Compound; System; Functional; Remark; Outgoing angle of the reflected argon atom with respect to the surface normal [deg]; Total scattering angle of reflected Ar with respect to the incident beam direction [deg]
bare MgO(100) slab; one impact of a neutral 25 eV Ar atom, incident along the normal, aimed at a point 0.1 Å from the highest atom, which is O, on a line that passes 0.09 Å from O at the top and 0.10 Å from Mg 2.1 Å below the top, slab at 0 K; r²SCAN molecular dynamics; "not checked against measurements; one trajectory, not a mean"; 13; 167